DFT results

Ta₂O₄S (C2/m, monoclinic), at 6 GPa by DFT-PBEsol -> mean atomic volume 20 Å³/atom